Simulation summary

Formula, System, Theory, Remark, Result
Al(N(CH3)2) adsorbed on Al/Rh-terminated RhAl(110) precovered with 5.9 P per nm², 1.01 nm² cell, rev-vdW-DF2, this method missed its lab check on clean surfaces; the surface itself rearranges, "formation energy relative to Al(s), CH₄(g), NH₃(g) and H₂(g) -0.49 eV; coverage-induced change in adsorption energy from the clean surface (positive if weaker) -0.44 eV"
H_i near the SiO₂/Si(001) interface at a biaxial strain of ε = +1.5%, "position 5.5 Å into a-SiO₂ from interface 1, 1 O nearest neighbours at charge +1, 1 Si nearest neighbours at charge -1, E_F at the top of the Si valence band, chemical potential set by H₂ molecules", DFT (r2SCAN), one site in one model; its depth differs with its charge; not checked against measurements, "ΔE_f, charge state -1 2.21 eV"
CH₂ adsorbed on the Mo(110) surface with 2.3 preadsorbed acetylacetonate ligands per nm², "1.75 nm² cell, acac: acetylacetonate", rev-vdW-DF2, this method missed its lab check on clean surfaces; the layer rearranges into a lower form than its reference, formation energy relative to CH₄(g) and H₂(g) 0.45 eV
Ti(HCl)Cp(NH)Cl2 adsorbed on N/Ti-terminated TiN(100), -, RPBE//rev-vdW-DF2, "the same calculation in rev-vdW-DF2 missed its lab check; a bond is so stretched that an adsorbate may be little more than its pieces; some starts fell apart, so it may be short-lived", "formation energy referenced to solid Ti and gas-phase CH₄, HCl, NH₃ and H₂ 2.80 eV"